Simulation summary

| compound | space group | system | experiment | functional | remark | result |
|---|---|---|---|---|---|---|
| BeGeP2 | I-42d | - | - | DD-RSH-CAM with spin-orbit coupling | - | computed smallest vertical gap relative to the band gap E_g, both from DD-RSH-CAM 0.24 eV |
| cubic perovskite barium stannate | - | (100) facet, atoms: as cut | BaSnO3 (Pm-3m): ionisation energy 7.01 eV, electron affinity 3.91 eV | HSE06, as a correction to r²SCAN+rVV10 | from the mean of two faces 2.7 eV apart | IP_HSE06 5.37 eV; E_vac − E_C (HSE06) 2.73 eV |
| Cd2ZnTe3 | Cc | - | - | DD-RSH-CAM with spin-orbit coupling | - | computed VBM–CBM gap 1.81 eV |
| gadolinium manganite | Pnma | (100) facet | - | the study of adsorption in HSE06+D4 (starting from r²SCAN's structures) | - | E_ads of H2O (HSE06+D4) -1.09 eV; E_ads of NH3 (HSE06+D4) -1.15 eV; HSE06-D4 relative adsorption energy ΔΔE_ads(H2O − NH3) 0.06 eV |
| BaCa7Ta12O38 | R3 | - | - | r²SCAN | - | calculated density 6.52 g/cc; ΔE vs. competing phases 114 meV/atom; cohesion energy 6.98 eV atom⁻¹ |
| 6H-BaTcO3 | P6_3/mmc | - | - | r²SCAN+rVV10 | - | formation energy -2.48 eV atom⁻¹ |
| Pd5Se | C2/m | - | - | r²SCAN | with most of the surface rearranged | elongation of the equilibrium crystal shape 1.09; Wulff shape flatness 1.018; Wulff area fraction of the main facet family 40 %; average surface energy of the equilibrium crystal shape 0.95 J m⁻²; formation energy of a 5-nanometer particle 0.021 eV atom⁻¹; degree of sphericity of the equilibrium crystal habit 0.93 |
| TiP-type hafnium phosphide | P6_3/mmc | (20-23) facet | - | r²SCAN | - | surface energy σ 1.74 J m⁻² |
| Pd3S | Cmcm | - | - | r²SCAN | - | volume per atom 15.8 Å3/atom |
| Hf6Pt7Al16 | Fm-3m | (100) facet | - | r²SCAN | - | surface energy σ 1.98 J m⁻² |
| Sr2ScMoO6 | P2_1/c | - | - | HSE06 | - | computed VBM–CBM gap 0.94 eV |
| Ba2GeTe2Se2 | P2_1/m | - | - | r²SCAN | - | elastic shear modulus 14 GPa; E-modulus 35 GPa |
| NaGdBr4 | P2/c | - | - | r²SCAN+rVV10 | - | elastic shear modulus 8 GPa; E-modulus 22 GPa |
| K4CdAs2 | R-3m | - | - | a fit to the RPA's screening (on r²SCAN's bands) | - | screening wave vector 1.02 Å⁻¹ |
| KLuO2 | R-3m | - | - | G0W0@r²SCAN, before the exciton | - | computed G0W0 band gap without excitonic effects 6.16 eV |
| BaTm2S4 | Pnma | - | - | HSE06 | 4f levels left out | computed E_g^dir 2.63 eV; computed E_g^SOC 2.60 eV |
| sodium zinc orthosilicate | Pc | - | density 3.4 g/cm³ (single crystal) | r²SCAN+rVV10 | - | calculated density 3.43 g/cc; ΔE vs. competing phases -18 meV/atom; cohesion energy 4.89 eV atom⁻¹ |
| Cd3BeSe4 | I-42m | - | - | a search for surface states (r²SCAN) | may differ on a face or cut of like energy | computed extension of empty surface states into the gap from the conduction band edge 0.00 eV; computed intrusion of filled surface bands into the bulk gap 0.00 eV; computed combined extension of occupied and unoccupied surface states into the gap 0.00 eV |
| cubic germanium telluride | Fm-3m | (100) facet | - | r²SCAN | - | E_vac − E_VBM 4.41 eV |
| PdPt6Cu | Fm-3m | (331) facet | - | r²SCAN | - | surface energy σ 1.93 J m⁻² |
| La3InTe6 | Pnnm | - | - | r²SCAN | - | formation energy -1.51 eV atom⁻¹ |
| In2Ti5N3 | R-3m | (01-12) facet | - | RPBE | - | RPBE adsorption energy of H -0.41 eV; energy of adsorption of OH (GGA-RPBE) -1.311 eV; RPBE adsorption energy of H relative to that of OH 0.90 eV |
| double perovskite La2FeCrO6 | P2_1/c | - | - | HSE06 | - | volume per atom 11.9 Å3/atom |
| Zr3ZnGa3 | C2/m | - | - | r²SCAN | - | calculated density 7.10 g/cc; ΔE vs. competing phases 12 meV/atom; cohesion energy 4.51 eV atom⁻¹; Fermi-level density of states 0.44 per eV per atom |
| La2SnSb | Cmcm | - | - | PBEsol | - | magnetic moment 0.00 μB per atom |
| Zr6Ni2N | C2/m | - | - | r²SCAN | - | elongation of the equilibrium crystal shape 1.01; Wulff shape flatness 1.02; Wulff area fraction of the main facet family 26.9 %; average surface energy of the equilibrium crystal shape 1.89 J m⁻²; formation energy of a 5-nanometer particle -0.405 eV atom⁻¹; degree of sphericity of the equilibrium crystal habit 0.95 |
| ZrCoGa5 | P4/mmm | - | - | PBEsol | - | incompressibility 120 GPa |
| Fe3NiSi | P213 | - | - | r²SCAN | - | volume per atom 11.6 Å3/atom |
| CaGaO(BO3) | Ccc2 | - | - | a learned potential, on slabs that it relaxed and DFT didn't | - | average surface energy of the equilibrium crystal shape from slabs relaxed with a machine-learned potential rather than DFT 0.78 J m⁻²; area fraction of the dominant facet family in the Wulff shape (MLIP-relaxed slabs, no DFT relaxation) 44 %; equilibrium morphology flatness from MLFF-optimised slabs without DFT re-optimisation 1.66; equilibrium crystal shape (ECS) elongation from MLFF-relaxed slabs without DFT relaxation 1.73; sphericity of the equilibrium crystal shape from slabs relaxed with a machine-learning potential rather than DFT 0.79 |
| Zr4Cu3 | I4/mmm | - | - | r²SCAN | - | calculated density 7.23 g/cc; ΔE vs. competing phases 38 meV/atom; cohesion energy 5.03 eV atom⁻¹; Fermi-level density of states 0.68 per eV per atom |
| Sc3Co7B2 | P6_3/mmc | - | - | r²SCAN | - | volume per atom 11.9 Å3/atom |
| CsCl-type ruthenium monosilicide | - | (110) facet | - | r²SCAN | - | adsorption energy E_ads of F at the r2SCAN level -0.737 eV |